Simulation summary

## pristine GaN (10-10) facet, surface Ga atom (bonded to 3 N, and to N of the adsorbate; level with the adsorbate-free surface's top heavy atom; one of 2 alike) beside the adsorbed product of the step N2H4 → NHNH2* + H* (N2H4 dissociates at a bond to H), adsorbate coverage of 1.01 per nm²
r2SCAN on r2SCAN+rVV10 geometries results
remark: the product may have lower forms
ground-state Bader charge of Ga: 1.60 e
atoms-in-molecules (AIM) charge on Ga with the core vacancy present and its charge counted: 1.91 e
range of initial-state Ga 2p3/2 core-level shifts among like atoms (max − min): 0.08 eV

## 4H-SiC, complex of antisite C on the Si sublattice and a P-for-Si substitution, Si_k–Si_k site pair, M(q = +1) = 0 μ_B, M(q = 0) = 1 μ_B
hybrid DFT (HSE06) results
remark: one charge is never the lowest (negative U); from an extrapolated curve; such values missed their lab check
relaxation energy in charge state 0, from the equilibrium geometry of charge state +1: 1.09 eV
HR factor, q = 0, starting at the q = +1 geometry: 23

## α-cristobalite SiO2(101) surface with 4.9 single silanol groups/nm², reaction O-SiH2(NHtBu)* + iPrOH → O-SiH2(OiPr)* + tBuNH2 (co-reactant's ligand exchange; following O-H* + SiH2(NHtBu)2 → O-SiH2(NHtBu)* + tBuNH2; the grafted Si is bonded to one O of the surface), lateral cell size 1.63 nm²
rev-vdW-DF2//r2SCAN+rVV10 results
remark: not checked against measurements; the by-product is still bonded
ΔE (separated reactants → adsorbed products, before desorption): -0.27 eV
gaseous product desorption energy: 0.13 eV

## β-Si3N4(0001) with 6.0 F and 6.0 NH per nm², surface Si atom (bonded to 3 N, and to C of the adsorbate; 1.2 Å below the adsorbate-free surface's top heavy atom) beside reacted HfCp2Me2 (split into C11H13FHf (with F from the slab, with no bond to the surface) and CH3 (on Si)), coverage 0.67 per nm²
r2SCAN on r2SCAN+rVV10 geometries results
remark: other products may be lower
ground-state Bader charge of Si: 3.02 e
atoms-in-molecules (AIM) charge on Si with the core vacancy present and its charge counted: 2.75 e

## one O2 molecule on an unsupported monolayer of h-BN perforated by an N-centred four-atom vacancy cluster with 6 singly H-capped rim atoms, at the transition state for permeation
r2SCAN+rVV10 results
average in-plane displacement of the opening's nearest atoms away from the guest: 0.10 Å
largest atomic shift in the 2D host lattice: 0.35 Å
energy penalty for distortion of the host sheet: 0.20 eV
M_tot (spin): 2 Bohr magnetons

## elementary step Al(CH3)3* → Al(CH3)2* + CH3* on the Al/Rh termination of RhAl(110) in the presence of 15.8 preadsorbed Rh atoms/nm², lateral cell area: 1.01 nm²
RPBE//rev-vdW-DF2 results
remark: this method puts whole depositions too far uphill; a bond is so stretched that an adsorbate may be little more than its pieces; an adsorbed state may be short-lived; it may split as it lands
ΔE of reaction with adsorbates at infinite separation: 0.03 eV

## PtAl2 [#225], interstitial Cl (Cl(i)) diffusion, at the energy minimum Cl displaces one Pt atom and sits on its lattice site
PBEsol on rescaled r2SCAN geometries results
remark: not checked against measurements; the lowest interstitial has a host atom off its site, which may take a high barrier to reach; in the undisturbed crystal it would dissolve less, bind to vacancies much more strongly and perhaps move faster; an unconverged hop may be higher; reaching this path from the most stable site may cost more
3D migration energy barrier E_m without zero-point correction: 2.19 eV
ZPE-corrected 3D migration barrier (ZPE from r2SCAN): 2.19 eV

## NbAl3 [I4/mmm], In migration by the vacancy mechanism, on Al's site, paired with a vacancy of Al
DFT (r2SCAN) results
remark: not checked against measurements; activation energies built on it missed their lab check
migration barrier within the (001) plane: 1.04 eV
upper bound on the migration barrier for three-dimensional diffusion: 1.55 eV
energy of the highest solute–vacancy exchange transition state above the lowest-energy solute–vacancy pair: 0.93 eV

## AlI3 on Al-terminated Al3Ti(110) with 3.6 preadsorbed N(CH3)2 per nm², lateral cell area: 1.4 nm²
optB88-vdW//rev-vdW-DF2 results
remark: the same calculation in rev-vdW-DF2 missed its lab check on clean surfaces; the layer rearranges into a higher form than its reference, and a lower one may exist
adsorption energy ΔE_ads (exothermic negative): -1.54 eV

## rutile SnO2, Zr-for-Sn substitution, most stable configuration of each charge state
hybrid DFT (HSE06) results
remark: not checked against measurements
P_min (q = 0), lowest principal value of the elastic dipole tensor P_ij (P > 0 for expansion): 2.3 eV
P_2 (q = 0), elastic dipole tensor eigenvalue with P_1 ≤ P_2 ≤ P_3 (positive for expansion): 3.9 eV
P_1 in the 0 charge state (elastic dipole principal values ordered P_1 ≥ P_2 ≥ P_3, positive for dilatation of the crystal): 4.1 eV

## H_O (one H on an O site) in amorphous Al-Sn-Zn oxide with Al:Sn:Zn = 1:2:4, 0 charge state, H–Zn and H–Sn bond lengths 1.78 and 1.93 Å, shortest H···O distance 2.60 Å
DFT (r2SCAN) results
remark: a learned potential made the glass
Bader net charge on hydrogen: -0.48 e

## Rh [#225], Rh-site Sb impurity at the edge dislocation (b = 1/2⟨110⟩), dislocation with b = 1/2⟨110⟩ lying along ⟨112⟩ in the (111) slip plane, defect–image distance 9.3 Å along the line
DFT (PBEsol) results
Sb nearest-neighbour distance in bulk: 2.71 Å
Löwdin charge of Sb in the bulk: 0.14 e